Calculated properties

The (10-10) surface of MoCrC2 (P-3m1) (film thickness 4.9 Å) was studied in PBE+D2 (remark: doubtful), where its WF equals 4.5 eV.
The (100) surface of BaSrHf2O6 (I-42m) (film thickness 8.8 Å) was studied in vdW-DF-C09, where its ionization potential equals 5.6 eV.
Within DFT (LDA), Al10InGaN12 (C2/m) is found to have a harmonic mean of the directional hole effective masses of 0.768 m_0.
The (100) surface of LiFeAs (lithium iron arsenide) (P4/nmm) (film thickness 5.7 Å) was studied in DFT-PBEsol (remark: doubtful: it includes the strain energy of another functional's geometry), where its surface energy per unit area equals 1.3 J m-2.
In3AlPSb3 (Amm2) was studied in PBEsol0 (remark: doubtful: the run may have ended in a false, metastable or unconverged electronic or spin state), where its calculated electronic band gap equals 0.2 eV.
B substituting for Si (4-fold site) in Ge3Si3N8 (Imm2) (1 in 6) was studied in DFT-PBE, where its cell parameter a equals 5.648 Å, its cell parameter along the b axis equals 5.651 Å, its c-axis length equals 8.001 Å, its average distance from the impurity site to the 4 nearest atoms equals 1.730 Å and its ΔV_atom/V_atom equals -2.059 %.
Within DFT (LDA), the (11-20) surface of CdMgTe2 (P3m1) (film thickness 6.9 Å) is found to have an ionization potential of 5.8 eV.
Within rev-vdW-DF2, PbPTe3 (R-3) (remark: doubtful) is found to have an electron band mass of 0.40 m_0.